Task: estimate the r²SCAN result for Ta3Co3Sb4 [#220].
Answer: crystal density 11.67 g cm⁻³, formation energy with respect to competing phases 274 meV/atom and cohesive energy 4.84 eV atom⁻¹

Q: What does r²SCAN give for LaBe2Al [#160]?
A: The crystal density is 4.15 g cm⁻³, the formation energy with respect to competing phases is 178 meV/atom, the cohesive energy is 3.90 eV atom⁻¹ and the electronic density of states at the Fermi level N(EF) is 0.46 per eV per atom.

Q: What does r²SCAN give for epsilon-VO(PO4) [#9]?
A: The crystal density is 3.29 g cm⁻³, the formation energy with respect to competing phases is -71 meV/atom and the cohesive energy is 5.61 eV atom⁻¹.

Q: What does r²SCAN give for VH [Cccm]?
A: The crystal density is 5.18 g cm⁻³, the formation energy with respect to competing phases is -33 meV/atom, the cohesive energy is 3.78 eV atom⁻¹ and the electronic density of states at the Fermi level N(EF) is 0.09 per eV per atom.
In experiments on VH (phase not stated), the density is 5.4 g/cm³.

Q: What does r²SCAN give for FeP2S [#2] (non-spin-polarized)?
A: The crystal density is 4.33 g cm⁻³ and the cohesive energy is 3.98 eV atom⁻¹.

Task: estimate the r²SCAN result for CsPdTlAs2 [Imma].
Answer: crystal density 5.68 g cm⁻³, formation energy with respect to competing phases 108 meV/atom and cohesive energy 2.86 eV atom⁻¹

Q: What does r2SCAN+rVV10 give for CsHg2F3 [P-6m2]?
A: The crystal density is 7.59 g cm⁻³, the formation energy with respect to competing phases is 239 meV/atom and the cohesive energy is 2.47 eV atom⁻¹.

Task: estimate the r²SCAN result for MgIn2 [#62].
Answer: crystal density 5.90 g cm⁻³, cohesive energy 2.25 eV atom⁻¹ and electronic density of states at the Fermi level N(EF) 0.373 per eV per atom